{"formula": "B1 N1", "sg": "#216", "case": "vanadium on the B site", "xc": "DD-RSH-CAM", "remark": "this method missed its lab check", "most positive thermodynamically stable charge state [e]": 2, "lowest thermodynamically stable charge state [e]": -1}
{"formula": "ceria (CeO2)", "sg": "#225", "case": "Ca(Ce)", "xc": "DD-RSH-CAM", "remark": "a further charge may be stable", "most positive thermodynamically stable charge state [e]": 2, "lowest thermodynamically stable charge state [e]": -2}
{"formula": "rutile MgF2", "sg": "#136", "case": "Ru(i)", "xc": "DD-RSH-CAM", "remark": "a lower state may be missing; a further charge may be stable; the carriers may be the host's own; a charge may not be stable; this method missed its lab check", "most positive thermodynamically stable charge state [e]": 5}
{"formula": "MgZnSe2", "sg": "P-4m2", "case": "C on Zn's site, an ordered alloy", "xc": "r2SCAN+rVV10 with HSE06 band edges", "most positive thermodynamically stable charge state [e]": 2}
{"formula": "Ga7AlAs8", "sg": "F-43m", "case": "Na on Al's site, an ordered alloy", "xc": "r2SCAN with HSE06 band edges", "remark": "a further charge may be stable", "most positive thermodynamically stable charge state [e]": 0.00, "lowest thermodynamically stable charge state [e]": -2}
{"formula": "ordered In0.75Al0.25As", "sg": "#215", "case": "Pd(In), chemically ordered alloy", "xc": "DD-RSH-CAM", "remark": "a charge may not be stable", "most positive thermodynamically stable charge state [e]": 1}
{"formula": "ordered In0.5Al0.5P", "sg": "#115", "case": "C(P)", "xc": "HSE06", "remark": "not checked against measurements", "most positive thermodynamically stable charge state [e]": 0.00, "lowest thermodynamically stable charge state [e]": -1}
{"formula": "wurtzite InN", "sg": "#186", "case": "Pt(i)", "xc": "HSE06", "remark": "a lower state may be missing; a further charge may be stable; this method missed its lab check", "most positive thermodynamically stable charge state [e]": 2, "lowest thermodynamically stable charge state [e]": 0.00}